{"compound": "low-density amorphous structure of InGaZnO₄ at 4.75 grams per cubic centimetre", "system": "Ga atom (neighbours O at 1.84, 1.87 and 1.87 Å; H at 1.62 Å; nearest metal Zn at 3.16 Å; 1.62 Å from the defect) at an O vacancy holding two H (charge 0; as two H on metals; the missing O was bonded to 2 In, 1 Ga and 1 Zn; nearest metals In at 2.0 Å, Ga at 2.3 Å, In at 2.5 Å, Zn at 2.5 Å and Zn at 3.4 Å)", "method": "LAK ΔSCF on r2SCAN geometries", "remark": "not checked against measurements; a learned potential made the glass", "XPS chemical shift ΔE_b of the Ga 2p level relative to its mean in the defect-free film [eV]": 0.11}